Calculated properties

| compound | space group | case | method | remark | result |
|---|---|---|---|---|---|
| orthorhombic MoAl₂Cu | #47 | - | r2SCAN+SOC | - | formation energy from the elements -0.1 eV per atom |
| tetragonal HfPd₅Zn | #123 | - | PET-OMat-S (machine-learned potential) | - | elastic stiffness coefficient c44 69.46 GPa; VRH Poisson's ratio 0.329; longitudinal sound speed in the polycrystalline material 4.286 km/s; transverse sound velocity v_t of the polycrystalline aggregate 2.164 km/s; θ_D from elastic constants 283.6 K |
| orthorhombic Mo₃Ir₂Cu₃ | #38 | - | PET-MAD-S 1.6 (machine-learned potential) | - | wavenumber of the lowest-lying optical phonon at the Brillouin zone centre (negative if imaginary) 57.49 cm⁻¹ |
| orthorhombic ordered Cd₀.₂₅Hg₀.₇₅S₀.₂₅Te₀.₇₅ | #38 | biaxially strained by +1.6% in the (001) plane | Stillinger-Weber (force field) | without LO-TO splitting | highest optical phonon frequency at Γ 331 cm⁻¹ |
| tetragonal LiLa₂CuO₂Se₂ | #115 | - | r2SCAN | - | m_h* (harmonic average over directions) 0.724 m_e |
| rhombohedral ordered GaP₀.₄As₀.₄Sb₀.₂ | #160 | - | r2SCAN | - | average volume per atom 23 A^3/atom |
| trigonal IrTeCl | #156 | - | r2SCAN+D3(BJ) | - | m_h* (harmonic average over directions) 1.003 m_e |
| orthorhombic La₃In₂ | #71 | - | SG4 | - | formation energy from the elements -0.4 eV per atom |
| monoclinic ordered TiS₀.₅Se₀.₅Te | #6 | - | r2SCAN+D3(BJ) | - | density of electronic states g(E) within roughly 0.2 eV on either side of the Fermi level 0.320 states/eV per atom |
| tetragonal NiTa | #129 | - | GW (G0W0@PBE) | - | density of electronic states g(E) within roughly 0.2 eV on either side of the Fermi level 0.517 states/eV per atom; mean magnitude of the group velocity on the Fermi surface 4.478 10⁵ m/s |
| monoclinic Nb₂H | #12 | - | PET-OMAD-S (machine-learned potential) | - | average volume per atom 13 A^3/atom |
| Ti6TaMoGe4 | C2/m | - | vdW-DF3-opt2 | - | density of electronic states g(E) within roughly 0.4 eV on either side of the Fermi level 0.725 states/eV per atom |
| Cs3RbAu2P2 | Pm | - | r2SCAN+SOC | - | calculated minimum vertical band gap 1.011 eV |
| LuHf2Ir3Co3In3 | Imm2 | - | r2SCAN | not the ground state | crystallographic density D_x 13.63 g/cm^3; average nearest-neighbour interatomic distance 2.750 Å; a 4.541 Å; b lattice parameter 13.61 Å; unit cell dimension c 6.425 Å; avg. distance from Lu to its 8 NNs 2.840 Å |
| orthorhombic CsRbAgSb | #40 | - | rSCAN | doubtful: it includes the strain energy of another functional's geometry | formation energy from the elements -0.5 eV per atom |
| trigonal ordered AgGaS₀.₅Te₁.₅ | #156 | - | rVV10 | - | density of electronic states g(E) within roughly 0.2 eV on either side of the Fermi level 0.744 states/eV per atom |